{"compound": "Cu at a (101̄2)[12̄10] STGB in hcp Ru", "system": "substitutional at Ru site, 2.92 solute atoms/nm²", "method": "PBEsol + Landauer transport", "remark": "the same calculation in r2SCAN missed its lab check on pure metals' clean boundaries; may not be converged", "specific resistance added to the clean boundary's [fΩ m²]": -0.003, "specific resistance [fΩ m²]": 0.541, "mean electron reflection probability [%]": 48.3, "Landauer conductance per area [×10¹⁵ S/m²]": 0.8938}